Within vdW-DF2, MoCl5 adsorbed on bare W(110) (coverage 0.88 per nm², intact) (remark: at best metastable, as a reacted form is lower in r2SCAN+rVV10) is found to have a shortest Mo(adsorbate)-W(surface) bond length of 2.69 angstrom.